an extra Rh atom in amorphous MoN, relaxed from the largest voids, mean over sites by PBEsol on r2SCAN geometries (remark: the same calculation in r2SCAN missed its lab check; a learned potential made the glass; the glass settled further at some sites; some hops end in hardly any well; single hops understate the barrier to diffusion) => barrier of the easiest single hop 1.23 eV, solution energy at the easiest hop's saddle (against bulk Rh) 1.84 eV
amorphous SiO2 with 4.1 OH per nm², H2O adsorbed on a full inhibitor layer of pivalic acid (bound by tBuCOOH + OH* → C5H9O2* + H2O; 2.8 per nm²), 1.45 nm² cell by transition-state theory on ωB97M-V//r2SCAN+rVV10 (remark: r2SCAN+rVV10 missed its lab check on layers' densities and losses; one patch of a glass that a learned potential made; the slab has a lower form) => Arrhenius activation energy of molecular desorption (250 °C) 0.38 eV, log10 of the rate constant of molecular desorption in s⁻¹ (150 °C) 10.0, log10 of the rate constant of molecular desorption in s⁻¹ (250 °C) 10.9, log10 of the rate constant of molecular desorption in s⁻¹ (350 °C) 11.5, log10 of the rate constant of molecular desorption in s⁻¹ (450 °C) 11.9
GaEt3 adsorbed on fluorinated monoclinic HfO2(-111), with 18.3 F per nm², associative (non-dissociative) adsorption at 0.76 nm⁻² by HSE06-D3//r2SCAN+rVV10 (remark: not checked against measurements; the surface is metastable, as it has a lower form) => adsorption energy (negative if bound) -0.87 eV
an isolated pair of neutral Tc and Ru atoms, lowest electronic state found, relative to the separate atoms by scalar-relativistic CCSD(T) (remark: not checked against measurements) => interaction energy (0.45 Å apart) 3746.8 eV, interaction energy (0.5 Å apart) 2726.4 eV, interaction energy (0.6 Å apart) 1551.0 eV, interaction energy (0.7 Å apart) 916.0 eV, interaction energy (0.8 Å apart) 533.0 eV, interaction energy (0.9 Å apart) 309.3 eV
a free-standing (111) film of 5 cation layers cut from polar orthorhombic (Pca21) ZrO2, polar axis c, 1×2 cell, with 1 × (O²⁻ added on the positive face and O²⁻ taken off on the negative face) per 92 Å² cell by r2SCAN+rVV10 (remark: not checked against measurements) => surface energy (mean of both faces) 1.51 J/m², energy relative to the bulk monoclinic (P21/c) phase 467.2 meV per cation, energy of the crystal that it was cut from relative to the bulk monoclinic (P21/c) phase 34.8 meV per cation, energy change from the bare film (per pair of charges put on the faces, negative if favorable) -0.856 eV, vacuum level at the polarization's positive face minus that at its negative face 0.29 eV, change in ionisation energy from the bare film (from the bulk band edge, mean of both faces) -0.20 eV
hexagonal niobium disilicide, structure optimized with r2SCAN by r²SCAN => product ρλ of resistivity and mean free path (constant mean free path, along a) 20.2 ×10⁻¹⁶ Ω m², product ρλ of resistivity and mean free path (constant mean free path, along c) 20.1 ×10⁻¹⁶ Ω m², product ρλ of resistivity and mean free path (constant mean free path, from the conductivity's mean over directions) 20.2 ×10⁻¹⁶ Ω m²
Mg<sub>2</sub>Ru<sub>5</sub>B<sub>4</sub> (magnesium ruthenium boride) (space group Pbam), after r2SCAN structural relaxation, unit cell with c < a < b by r²SCAN => ballistic conductance per area (across the (001) plane) 0.553 ×10¹⁵ S/m², ballistic conductance per area (across the (100) plane) 0.268 ×10¹⁵ S/m², ballistic conductance per area (across the (010) plane) 0.408 ×10¹⁵ S/m², ballistic conductance per area (across the (110) plane) 0.347 ×10¹⁵ S/m², ballistic conductance per area (across the (101) plane) 0.536 ×10¹⁵ S/m², ballistic conductance per area (across the (011) plane) 0.546 ×10¹⁵ S/m²
CoAl (space group Pm-3m), slip by 1/2[1-11] on (110), under 2% compressive biaxial strain in the plane by LDA on r2SCAN geometries (remark: not checked against measurements) => unstable stacking fault energy (relaxed only along the normal) 1481 mJ/m², fault energy after the whole slip (relaxed only along the normal) 1366 mJ/m²
gaseous CuBr, name: copper monobromide by binary-encounter-Bethe (BEB) theory on Hartree-Fock orbitals with an ωB97M-V threshold (remark: not checked against measurements; its ionization threshold is unsure; Hartree-Fock's electronic state may differ from DFT's) => electron-impact ionization rate coefficient (Maxwellian electrons, kT = 2 eV) 4.3e-16 m³/s, electron-impact ionization rate coefficient (Maxwellian electrons, kT = 3 eV) 2.9e-15 m³/s, electron-impact ionization rate coefficient (Maxwellian electrons, kT = 5 eV) 1.5e-14 m³/s, electron-impact ionization rate coefficient (Maxwellian electrons, kT = 10 eV) 6.5e-14 m³/s
reaction SiH<sub>4</sub>* + Cl* → SiH<sub>3</sub>* + HCl* on Ru/Si-terminated CsCl-type RuSi(110) by rev-vdW-DF2 (remark: this method missed its lab check; no saddle was found on the path; the top lies below the separated reactants or products) => energy of the proposed path's top above the separately adsorbed reactants 0.65 eV
Ge-Si bond oxidation by CH3CO3H(aq) (SiGe under native oxide, cluster model Ge(OSiH<sub>3</sub>)<sub>2</sub>(SiH<sub>3</sub>)-SiH<sub>3</sub>), with 3 extra water molecules treated explicitly, 1 mol L⁻¹ etchant, oxidation via a multistep mechanism by ωB97M-V/SMD//B3LYP-D4 (remark: this method missed its lab check; ωB97M-V's barriers for Ge and SiGe are far above those from measured etch rates) => Gibbs energy barrier at 25 °C (largest rise from the reactants or any minimum reached first) 82.0 kJ/mol, log10 of the Eyring rate per bond in s⁻¹ (25 °C, 1 mol/L of etchant) -1.6, log10 of the second-order Eyring rate constant per bond in L mol⁻¹ s⁻¹ (25 °C, dilute limit) -1.6
first intermediate in the aqueous cleavage of the Si-N bond of Si(OH)3-NHCH3 (a cluster model of SiCN) by F⁻, 3 further explicit waters, etchant at 1 mol/L, associative path; at this point: adduct by B3LYP-D4/C-PCM => Si-N distance (bond to the leaving group) 1.751 Å, Si-F distance (new bond) 1.820 Å, angle between the new bond and the bond to the leaving group 87 degrees
rs-GaN doped with 2.08 cation% Zn and 2.08 anion% O, zero pressure, one Ga<sub>47</sub>ZnN<sub>47</sub>O SQS by PBEsol (remark: the same calculation in r2SCAN+rVV10 missed its lab check) => energy relative to the wurtzite phase 840.6 meV per formula unit
bare rutile-phase TiO<sub>2</sub>(110) slab, reaction Ti* + HCOOH(g) → Ti(HCOO)* + H* (on O) at a top Ti atom (originally bonded to 5 O), simulation cell with a 1.15 nm² cross-section parallel to the surface by ωB97M-V//r2SCAN+rVV10 (remark: not checked against measurements; sensitive to the slab's thickness) => reaction energy of the ligand's uptake -2.24 eV
alpha-aluminum(III) oxide, point defect Sb<sub>Al</sub>, charge -3, spin 1/2, about C1 symmetry, nucleus: Sb with 3 O at 2.12 to 2.34 Å, part of the defect and with the most spin by PBEsol on HSE06 geometries (remark: this charge is never the stable one; the isotropic part lacks core polarization; in a test radical the isotropic part was over 25% off the all-electron value) => isotropic ¹²¹Sb hyperfine coupling a -203 MHz, axial ¹²¹Sb hyperfine coupling b (A∥ = a + 2b) 422 MHz
wurtzite CoO(0001) with 5.7 bridging OH per nm² (a model of native cobalt oxide), reaction O-H* + Ru(tmm)(CO)3 → O-Ru(CO)3(tmm·H)* (Ru(tmm)(CO)3 = tricarbonyl(trimethylenemethane)ruthenium) at a full inhibitor layer of acetic acid (bound by AcOH + OH* → C2H3O2* + H2O; 5.7 per nm²), less one molecule per cell,, at a gas pressure of 10 Pa, in a 1.40 nm² simulation cell by transition-state theory on optB88-vdW//r2SCAN+rVV10 (remark: not checked against measurements; a higher saddle may lie on the way; an unconfirmed saddle; this method nearly closes the oxide's gap; with estimated vibrations) => Arrhenius activation energy of the reaction from the adsorbed state (250 °C) 1.42 eV, log10 of the rate constant of the reaction from the adsorbed state in s⁻¹ (250 °C) -1.2, log10 of the reaction probability per collision (250 °C) -11.5